First-principles data

When YbNi3Ga2 (space group P6/mmm) is calculated with r2SCAN meta-GGA, the resistivity–mean free path product along the worst axis is 38.1 ×10⁻¹⁶ Ω m² and the transport spin polarization P_t is 30 %.

We ran r2SCAN+U on triclinic Fe2CrTi3P6O24 (space group P1, triclinic) and found that its net spin moment is 0.11 μB/atom.

We ran r2SCAN+rVV10 on orthorhombic Tl2Rb2Br5 (space group Ima2, orthorhombic) and found that its V/N is 40.7 Å³/atom.

We ran r2SCAN meta-GGA on Ir-193 Moessbauer spectrometry of hexagonal Ir6SrSi4 (space group P-6m2, hexagonal) and found that its mean IS (vs. metallic Ir) is -0.57 mm/s.

We ran r2SCAN meta-GGA on MgPtGa6 (space group C2/m) and found that its V_zz at the Mg nucleus is 2.48 ×10²¹ V/m², its quadrupole asymmetry parameter for magnesium is 0.96, its magnitude of the Mg quadrupole coupling constant is 11.9 MHz and its highest Mg NQR frequency is 3.18 MHz.

When AcCl3 (space group P63/m) is calculated with r2SCAN+rVV10, the rigidity modulus is 16.9 GPa, the Young's modulus of elasticity is 43.1 GPa, the Poisson ratio (ν) is 0.28, the calculated density is 4.84 g/cm3, the bulk modulus (K) is 31.0 GPa and the universal elastic anisotropy index is 0.84. When AcCl3 (P63/m) is measured, the density is 4.81 g/cm³.

We ran r2SCAN meta-GGA on monoclinic Pd4TaMg (space group C2/m, monoclinic) and found that its N(E_F) is 0.48 per eV per atom.

We ran r2SCAN meta-GGA on orthorhombic Au4LaGe (space group Cmcm, orthorhombic) and found that its unscreened plasma energy of the conduction electrons is 4.10 eV, its minimum principal-axis bare plasma energy ħω_p,min is 2.98 eV, its position of the lowest plasmon resonance is 11.97 eV, its localised surface plasmon Q factor (−ε_1/ε_2) for 633 nm light is 0.25, its opaque-surface solar absorptance α_sol is 38 % and its luminous transmittance T_lum for a 10 nm thin film is 28 %.

When monoclinic TiRh2Ag2S6 (space group C2/m, monoclinic) is calculated with r2SCAN meta-GGA (remark: elastically unstable), the elastic tensor component C44 is -15.9 GPa, the elastic tensor component C55 is 7.4 GPa, the elastic tensor component C66 is 28.6 GPa, the elastic tensor component C15 is -7.6 GPa, the elastic tensor component C25 is -9.1 GPa and the elastic tensor component C35 is -18.1 GPa.

When Mg3Ni3PtO8 (space group R-3m) is calculated with r2SCAN+U, the electron density-of-states effective mass is 1.8 m₀, the conduction band effective density of states N_c at room temperature is 6.1e+19 cm^-3, the energy difference from the first conduction band to the next with the same spin is 0.55 eV, the hole mass is 2.8 m₀, the valence-band density-of-states effective mass is 6.2 m₀ and the hole effective density of states (Nv) at room temperature is 3.9e+20 cm^-3.

We ran r2SCAN+rVV10 shifted to the HSE06 gap on orthorhombic SrCsAs (space group Pnma, orthorhombic) and found that its long-wavelength index of refraction is 2.49, its optical permittivity ε_opt is 6.18, its refractive index at a wavelength of 589 nm is 2.84, its long-wavelength birefringence is 0.034, its optical birefringence at 589 nm is 0.041 and its optical absorption edge at 1 μm⁻¹ (direct transitions only) is 2.39 eV.

We ran r2SCAN shifted to the HSE06 gap on monoclinic Y2Si9B36C (space group Cm, monoclinic) and found that its long-wavelength index of refraction is 3.03, its optical permittivity ε_opt is 9.17, its refractive index at a wavelength of 589 nm is 3.35, its long-wavelength birefringence is 0.087, its optical birefringence at 589 nm is 0.110 and its optical absorption edge at 1 μm⁻¹ (direct transitions only) is 2.19 eV.